Task: estimate the PET-OMAD-S (machine-learned potential) result for ordered Hf0.5Zr0.5TaSe4 in C2/m (remark: doubtful: it includes the strain energy of another functional's geometry).
Answer: E_f -1.04 eV atom⁻¹

Task: estimate the r2SCAN meta-GGA result for Ag2PbBr4 in C2/m (biaxial ε_∥ = +0.75%, (010) plane) (remark: doubtful: it relaxed to a cell whose proportions differ from the given one's by over 8%).
Answer: V/N 31.9 Å3/atom

Task: estimate the RS-DDH result for AlBN2 in P-4m2 (applied [100]–[001] shear of +1.5%).
Answer: calculated band-gap energy 4.80 eV

Q: What does GGA-PBEsol give for RbLi2YCl6 in R-3?
A: The elastic stiffness c33 is 24.14 GPa, the elastic stiffness c44 is 5.42 GPa, the Poisson's ratio (Hill) is 0.281, the longitudinal wave speed c_L in a polycrystal is 3.362 km s⁻¹, the v_t (polycrystal) is 1.854 km s⁻¹ and the Debye temperature derived from elastic moduli is 201.6 K.

Task: estimate the GGA-PBEsol result for GaTaO4 in Cmmm.
Answer: lowest Γ-point phonon frequency excluding acoustic modes (imaginary reported as negative) 91.96 cm⁻¹, ε_∞ (isotropic average) 5.155 and directionally averaged long-wavelength refractive index 2.270

Q: What does GGA-PBEsol give for CuIn2AsSe2 in I-4m2 (biaxial ε_∥ = +3%, (001) plane)?
A: The lowest Γ-point phonon frequency excluding acoustic modes (imaginary reported as negative) is 36.39 cm⁻¹.

Q: What does r²SCAN+SOC give for Cs2HfBrI5 in I4mm?
A: The E_f is -1.68 eV atom⁻¹.

Task: estimate the GGA-PBEsol result for B19 MoRh in Pmma (+2.4% strain along [010], no Poisson relaxation) (remark: without LO-TO splitting).
Answer: highest-frequency Γ mode without LO–TO splitting 215 cm⁻¹

Q: What does GGA-PBEsol give for VSb2 in I4/mcm (biaxial ε_∥ = -2%, (110) plane) (remark: without LO-TO splitting)?
A: The highest-frequency Γ mode without LO–TO splitting is 269 cm⁻¹.

Q: What does DSH give for B3N2P in I-4m2 (at 9 GPa)?
A: The calculated band-gap energy is 2.24 eV.

Q: What does PET-MAD-S 1.6 (machine-learned potential) give for Li3Sc3Ag3Al2Ga in Imm2 (biaxial ε_∥ = +1%, (001) plane)?
A: The strain energy is 0.919 meV/atom and the half-trace of the in-plane stress tensor (compression negative) is 0.855 GPa.

Task: estimate the GLLB-SC result for BeZnSTe in R3m.
Answer: calculated band-gap energy 1.84 eV

Q: What does HLE17 give for ZnHfN2 in I-42d (remark: doubtful)?
A: The harmonic average of the effective mass of holes over crystal directions is 1.254 m0.

Q: What does HSE06 hybrid DFT give for NbCuCo4 in F-43m?
A: The electronic DOS in a window of about ±0.2 eV centered on the Fermi energy is 0.482 states/eV per atom, the spin polarization P close to the Fermi level is -44.83 % and the maximum local spin moment is 2.029 μ_B.

Q: What does GGA-PBEsol give for Ba3Sc3Ge2SbO14 in P321 (remark: doubtful: the cell is unstable against strain in DFT)?
A: The elastic stiffness c11 is 29.40 GPa, the elastic stiffness c12 is 153.3 GPa, the elastic stiffness c13 is 54.00 GPa, the elastic stiffness c33 is 157.0 GPa and the elastic stiffness c44 is -23.99 GPa.

Q: What does GGA-PBEsol give for ZrTaSi in Fmmm?
A: The Poisson's ratio (Hill) is 0.228, the longitudinal wave speed c_L in a polycrystal is 5.843 km s⁻¹, the v_t (polycrystal) is 3.470 km s⁻¹ and the Debye temperature derived from elastic moduli is 444.3 K.

Q: What does r2SCAN meta-GGA give for V7Cr in I4/mmm (-1.5% biaxial strain in the (001) plane)?
A: The lowest Γ-point phonon frequency excluding acoustic modes (imaginary reported as negative) is 150.3 cm⁻¹.

Q: What does PBEsol+D3(BJ) give for CsRb2KS2 in P-4m2 (+2.4% uniaxial strain along [100])?
A: The V/N is 36.0 Å3/atom.

Q: What does PET-MAD-S 1.6 (machine-learned potential) give for CsScCdF6 in P312?
A: The V/N is 20.3 Å3/atom.

Task: estimate the rev-vdW-DF2 result for Cs3AuCl2 in I4/mmm.
Answer: elastic stiffness c13 2.45 GPa, elastic stiffness c33 32.91 GPa, elastic stiffness c44 3.15 GPa, Poisson's ratio (Hill) 0.288, longitudinal wave speed c_L in a polycrystal 2.236 km s⁻¹ and v_t (polycrystal) 1.221 km s⁻¹

Q: What does PBEsol+D3(BJ) give for Al3Si in Pm-3m?
A: The V/N is 15.0 Å3/atom.

Q: What does rSCAN give for BaMgTe2 in R3m (remark: doubtful: it includes the strain energy of another functional's geometry)?
A: The E_f is -1.42 eV atom⁻¹.

Q: What does GGA-PBEsol give for Ta2NbMo3 in P4/mmm?
A: The V/N is 16.3 Å3/atom.

Task: estimate the r²SCAN+rVV10 result for Sc2FeRuIn2 in Amm2.
Answer: E_f -0.25 eV atom⁻¹

Task: estimate the r²SCAN+rVV10 result for ZrPt3S3Se5 in Pm.
Answer: calculated band-gap energy 0.37 eV

Task: estimate the HSE06 hybrid DFT result for Fe2Ga in I4/mcm.
Answer: V/N 13.8 Å3/atom

Q: What does rVV10 give for PoCl in C2/m (biaxial ε_∥ = +1.5%, (001) plane)?
A: The calculated direct band gap is 0.324 eV.

Q: What does PET-OMAD-S (machine-learned potential) give for Ag5In in P4/mmm (remark: without LO-TO splitting)?
A: The highest-frequency Γ mode without LO–TO splitting is 157 cm⁻¹.

Task: estimate the DFT-LDA result for Ga3BiSeTe5 in Cm (remark: doubtful: it includes the strain energy of another functional's geometry).
Answer: E_f -0.20 eV atom⁻¹

Task: estimate the GGA-PBEsol result for IrAgCu2 in P4/mmm.
Answer: incompressibility 187 GPa

Q: What does HSE06+D3(BJ) give for HfSSe in P3m1 (biaxial ε_∥ = -2%, (0001) plane)?
A: The calculated direct band gap is 1.642 eV, the strain energy is 9.848 meV/atom and the half-trace of the in-plane stress tensor (compression negative) is -3.626 GPa.

Task: estimate the HSE06 hybrid DFT result for In2Al2PSb3 in R3m.
Answer: E_f -0.25 eV atom⁻¹